DFT results

With r2SCAN+SOC, we obtain for a neutral carbon-site vacancy (V(C)) (site 2 of 4) in TaNb₆MoC₄ (space group P3m1, no. 156) (48-atom supercell, referenced to the pure elements) (remark: doubtful: it includes the strain energy of another functional's geometry) an E_form of 3.27 eV.
Calculations on a neutral platinum-site vacancy (V(Pt)) in LaPtGaN (space group P4/nmm, no. 129) (32-atom supercell, referenced to the pure elements) with PET-MAD-S 1.6 (machine-learned potential) yield an E_form of 2.10 eV.
Calculations on a neutral palladium-site vacancy (V(Pd)) in Y₂IrPdC (space group P4/mmm, no. 123) (40-atom supercell, referenced to the pure elements) with r²SCAN yield an E_form of 1.46 eV.
Calculations on a neutral silver-site vacancy (V(Ag)) in La₅Ag₂Zn (space group I4/mcm, no. 140) (32-atom supercell, referenced to the pure elements) with r2SCAN+SOC yield an E_form of 1.10 eV.
Calculations on a neutral germanium-site vacancy (V(Ge)) (next to 2 Hf, 3 Pd and 4 Sc) in Sc₂HfPd₃Ge₃ (space group Amm2, no. 38) (36-atom supercell, referenced to the pure elements) with BLYP (remark: doubtful: it includes the strain energy of another functional's geometry) yield an E_form of 1.91 eV.
With HSE06, we obtain for a neutral Al-on-Co antisite in MoCo2Al (space group Fm-3m) (32-atom cell, from the pure elements) (remark: doubtful: it includes the strain energy of another functional's geometry) an E_form of 0.89 eV.
With HSE06, we obtain for a neutral nickel-site vacancy (V(Ni)) in Ti₂Ir₉Ni (space group P4/mmm, no. 123) (48-atom supercell, referenced to the pure elements) (remark: doubtful: it includes the strain energy of another functional's geometry) an E_form of 1.88 eV.
Calculations on a neutral sulfur-site vacancy (V(S)) (next to 1 Nb and 2 Ta) in Ta₂NbMoS₈ (space group Pmm2, no. 25) (24-atom supercell, referenced to the pure elements) with rVV10 yield an E_form of 2.59 eV.
Calculations on a neutral iridium-site vacancy (V(Ir)) (site 2 of 3) in Ti₄Ir₃ (space group P1̄, no. 2) (titanium-rich, 28 atoms/cell) with HSE06 (remark: doubtful: it includes the strain energy of another functional's geometry) yield an E_form of 0.32 eV.
With HSE06, we obtain for a neutral yttrium-site vacancy (V(Y)) in Y₂ZrZn₃ (space group P3̄m1, no. 164) (36-atom supercell, referenced to the pure elements) (remark: doubtful: it includes the strain energy of another functional's geometry) an E_form of 2.19 eV.
Calculations on a neutral S vacancy (site 6 of 8) in BeCdZn2S4 (space group Cm) (32-atom cell, from the pure elements) with LDA (remark: doubtful: it includes the strain energy of another functional's geometry) yield an E_form of 3.66 eV.
Calculations on a neutral tellurium-site vacancy (V(Te)) (site 5 of 5) in Sn₂Ge₄SeTe₅ (space group P1, no. 1) (24-atom supercell, referenced to the pure elements) with LDA yield an E_form of 1.59 eV.
With r²SCAN, we obtain for a neutral Co-on-Fe antisite (next to 2 Co and 6 Fe) in Fe8Co (space group I4/mmm) (27-atom cell, Fe-rich) an E_form of 0.23 eV.
Calculations on the neutral hydrogen interstitial (Hᵢ) in Cu₂Cr₃AsS₈ (space group R3̄m, no. 166) (28-atom supercell, referenced to the pure elements) with PBEsol yield an E_form of 0.55 eV.
Calculations on a neutral Bi-on-Hf antisite in HfTiBi (space group Pnma) (24-atom cell, from the pure elements) with PBEsol yield an E_form of 2.05 eV.
With LDA, we obtain for a neutral molybdenum-site vacancy (V(Mo)) (site 3 of 3) in TiMo₃Se₂Te₆ (space group P3m1, no. 156) (36-atom supercell, referenced to the pure elements) (remark: doubtful: it includes the strain energy of another functional's geometry) an E_form of 3.38 eV.
With r2SCAN+D3(BJ)-ATM, we obtain for a neutral oxygen-site vacancy (V(O)) (site 1 of 3) in yavapaiite-type BaZrP₂O₈ (36-atom supercell, referenced to the pure elements) an E_form of 5.00 eV.
Calculations on a neutral H interstitial in Ta5MoN6 (space group P31m) (36-atom cell, from the pure elements) with BEEF-vdW (remark: doubtful: it includes the strain energy of another functional's geometry) yield an E_form of 1.27 eV.
With rVV10, we obtain for a neutral cadmium interstitial (Cdᵢ) in CdHg₂S₂Se (space group C2, no. 5) (24-atom supercell, referenced to the pure elements) an E_form of 1.12 eV.
With PBEsol, we obtain for a neutral Zn-on-Ca antisite in BaCaZnSb2 (space group Cmc21) (30-atom cell, from the pure elements) an E_form of 2.61 eV.
Calculations on a neutral oxygen-site vacancy (V(O)) (4-fold site) in CaCr₂HfO₆ (space group R3, no. 146) (40-atom supercell, referenced to the pure elements) with HSE06 (remark: doubtful: it includes the strain energy of another functional's geometry) yield an E_form of 5.02 eV.
With r²SCAN, we obtain for a neutral Sc vacancy (15-fold site) in Sc5Si3 (space group P63/mcm) (32-atom cell, Si-rich) an E_form of 2.21 eV.
With AM05, we obtain for a neutral rhodium-site vacancy (V(Rh)) in CaMg₂Rh (space group Pnma, no. 62) (32-atom supercell, referenced to the pure elements) (remark: doubtful: it includes the strain energy of another functional's geometry) an E_form of 1.36 eV.
Calculations on neutral antisite zinc on the magnesium sublattice (Zn(Mg)) in MgLaCuZn (space group F4̄3m, no. 216) (32-atom supercell, referenced to the pure elements) with PET-MAD-S 1.6 (machine-learned potential) yield an E_form of 0.22 eV.